ordered ScHf0.5Ti0.5RuCo (space group P4mm) by LDA → total magnetic moment per atom 0.00 μB per atom
Ge2ZrF8 (space group C2/m), uniaxial strain ∥ [010]: +0.5% by rev-vdW-DF2 (remark: doubtful) → conduction-band effective mass 1.35 mₑ